cubic MnPtBi in F-43m by r2SCAN+rVV10 -> ρ$_{calc}$ 11.88 g/cm^3, energy above the convex hull of competing phases 131 meV atom⁻¹, atomization energy per atom 4.42 eV/atom, DOS at E$_{F}$ 0.29 per eV per atom
orthorhombic TaRhB in Pnma by PBE -> ρ$_{calc}$ 13.16 g/cm^3, energy above the convex hull of competing phases 111 meV atom⁻¹, atomization energy per atom 7.28 eV/atom, DOS at E$_{F}$ 0.66 per eV per atom
tetragonal CsNaCdTe$_{2}$ in I-4m2 by HSE06 -> calculated bandgap 2.0 eV
tetragonal Sr$_{2}$GaTaO$_{6}$ in I4/m by HSE06 -> calculated bandgap 5.7 eV
ScIr3B2 in P6/mmm by PBE -> net spin moment 0.0 μ_B/atom
tetragonal Ba$_{4}$PdH$_{2}$F$_{6}$ in I4/mmm by GW (G0W0 from HSE06) -> calculated bandgap 2.6 eV
orthorhombic Li$_{3}$CdZn$_{2}$Sb$_{3}$ in Imm2 by r2SCAN+rVV10 -> net spin moment 0.0 μ_B/atom
orthorhombic La$_{2}$TiH$_{2}$O$_{4}$ in Fmm2 by r2SCANh -> cell volume per atom 13 Å³ per atom
tetragonal ordered K$_{0.2}$Na$_{0.8}$ in I4/mmm by PBE -> ρ$_{calc}$ 0.94 g/cm^3, atomization energy per atom 0.99 eV/atom, DOS at E$_{F}$ 0.55 per eV per atom
orthorhombic LaPtAg$_{2}$ in Cmcm by PBE -> shear modulus 22 GPa, Young's modulus of elasticity 60 GPa
Li2ZrWO6 in R3 by HSE06 -> calculated smallest direct gap 4.80 eV
orthorhombic MgB$_{2}$O$_{4}$ in Pbcn by PBE0 -> calculated smallest direct gap 8.09 eV, ρ$_{calc}$ 2.64 g/cm^3, energy above the convex hull of competing phases 77 meV atom⁻¹
monoclinic K$_{2}$Au$_{2}$P$_{2}$Se$_{6}$ in C2/m by optB86b-vdW -> ρ$_{calc}$ 5.21 g/cm^3, energy above the convex hull of competing phases -5 meV atom⁻¹
triclinic CH$_{4}$O$_{2}$Se in P-1 by r2SCAN+D4 -> ΔE$_{f}$ -0.5 eV/atom
tetragonal Li$_{3}$AsSe$_{4}$ in I-42m by r2SCANh -> net spin moment 0.0 μ_B/atom
EuYbGa4 in P-6m2 by r2SCAN -> ΔE$_{f}$ -0.6 eV/atom